Nb2Ru5Ir [Amm2] by BEEF-vdW → DOS within ~0.2 eV of EF 1.345 states/eV per atom
TaPd2 [I4/mmm] by TM → enthalpy of formation -0.4 eV atom⁻¹
PtRu [R-3m] by DFT (PBEsol) → ρλ figure of merit for basal-plane transport 4.280 10⁻¹⁶ Ω m², ρ0λ along c 3.765 10⁻¹⁶ Ω m²
CsYSnCl6 [P312], (0001) in-plane biaxial strain of -2.25%, no out-of-plane cell relaxation by DFT (PBEsol) → mean high-frequency relative permittivity 3.017, zero-frequency electronic refractive index (directional average) 1.737, birefringence n∥ − n⊥ relative to the optic axis -0.160
InGa2TeSe2 [P3m1], (0001)-plane biaxial strain: +2.4% by r²SCAN+D3(BJ) → (0001) out-of-plane strain -1.761 %
Li2Ga2SeTe3 [C2] by revPBE0+SOC → calculated minimum direct band gap 3.052 eV
NaMgSb [P4/nmm] by optB88-vdW → enthalpy of formation -0.6 eV atom⁻¹
VPd2Al [Fm-3m], cell parameters taken from VNi2Al by hybrid DFT (HSE06) → calculated bandgap energy 0.0 eV